formula & space group & case & theory & remark & formation energy [eV/atom] & experimental value \\
\hline
GaAl3Sb2As2 & Amm2, #38 & - & PBE+D4 & - & -0.22 & - \\
In7AlP7As & Pm, #6 & - & DFT-r2SCAN & - & -0.40 & - \\
In3BN4 & Pm, #6 & - & PET-MAD-S 1.6 (machine-learned potential) & - & -0.05 & - \\
PbSiC2 & R3m, #160 & - & SevenNet-0 (machine-learned potential) & - & 0.91 & - \\
phenacite-type trigermanium tetranitride & - & relaxed from P63/m & DFT-PBE & doubtful: it includes the strain energy of another functional's geometry & -0.06 & Ge3N4 (phase not stated): formation enthalpy -15.7 kcal/mol (298 K) \\
Ga4P3As & R3m, #160 & - & PET-OMAD-S (machine-learned potential) & - & -0.37 & - \\
Nb2W2As3P5 & Cm, #8 & - & DFT-PBEsol & - & -0.51 & - \\
Mn2AuPd & Pmmm & - & DFT-r2SCAN & - & -0.42 & - \\
Co4NiSi10 & R-3m, #166 & - & PET-OMat-S (machine-learned potential) & - & -0.44 & - \\
W3HfSi5 & Cm, #8 & - & DFT-PBEsol & - & -0.31 & - \\
Hf3TiO8 & P-43m, #215 & - & revPBE & - & -3.23 & - \\
In4Ga2NSb5 & P3m1 & - & DFT-r2SCAN & doubtful: it includes the strain energy of another functional's geometry & -0.03 & - \\
Sc2AlN3 & Cm & - & DFT-PBE & doubtful: it includes the strain energy of another functional's geometry & -1.54 & - \\
YGaO3 & P63/mmc & - & rSCAN & - & -2.99 & - \\
Fe3Pt4Ni5 & Pmmm, #47 & - & MACE-MPA-0 (machine-learned potential) & - & -0.19 & - \\
titanium orthosilicate & P2, #3 & - & DFT-PBE & - & -2.91 & - \\
CsTiSSe & Pmm2, #25 & - & SevenNet-0 (machine-learned potential) & - & -1.16 & - \\
WMoTe4 & P-6m2, #187 & - & DFT (LDA) & doubtful: it includes the strain energy of another functional's geometry & -0.14 & - \\
H2Mg2SiO5 & Imm2, #44 & - & revTPSS & doubtful: it includes the strain energy of another functional's geometry & -2.22 & - \\
NiCo2AgAl2 & P-4m2, #115 & - & SevenNet-0 (machine-learned potential) & - & 0.18 & - \\
Sc3RuC4 & Immm & - & DFT (LDA) & doubtful: it includes the strain energy of another functional's geometry & -0.57 & - \\
Ca2ZnAs2 & I4/mmm, #139 & - & PBE+D3(BJ) & - & -0.79 & - \\
Mo3C & Pnma, #62 & - & WC & doubtful: it includes the strain energy of another functional's geometry & -0.04 & - \\
NbSSe & P-6m2 & P-6m2 order with 5% unlike pairs & DFT-r2SCAN & doubtful: it includes the strain energy of another functional's geometry & -1.07 & - \\
CsPbCl2Br perovskite & P4/mmm, #123 & - & DFT-PBEsol & - & -1.49 & - \\
MgZnO2 & P3m1, #156 & P3m1 atomic arrangement with 33% mixed pairs & PBE+D3 & doubtful: it includes the strain energy of another functional's geometry & -2.20 & - \\
In2AlP3 & P3m1, #156 & - & DFT-PBEsol & - & -0.31 & - \\
zinc-blende strontium monoxide & - & - & TPSS & - & -2.62 & SrO (Fm-3m): formation enthalpy -592.3 kJ/mol (298 K) \\
Mn5Ge3 & P6_3/mcm, #193 & - & DFT-PBE & - & -0.09 & - \\
K2TaNbO6 & Pmm2, #25 & - & MACE-MPA-0 (machine-learned potential) & - & -2.71 & - \\
SnSi2O6 & C222, #21 & - & DFT-PBE & - & -2.29 & - \\
Pb3Sn2S2Se3 & R-3m, #166 & - & PET-MAD-S 1.6 (machine-learned potential) & - & -0.58 & - \\